Simulation summary

A surface W atom (bonded to 10 W, and to Ga of the adsorbate; level with the adsorbate-free surface's top heavy atom; one of 3 alike) beside reacted GaMe3 (split into CH3Ga (on W) and 2 × CH3 (on W)) on bare W(110) (coverage 0.88 per nm²) was studied in PBEsol ΔSCF on r²SCAN+rVV10 geometries (remark: its lab check passed, but had no case like this; other products may be lower), where its W 4f7/2 binding energy (referenced to the Fermi level, calibrated to one measured line) equals 31.04 eV and its W 4f7/2 binding energy shift relative to the substrate peak equals -0.35 eV.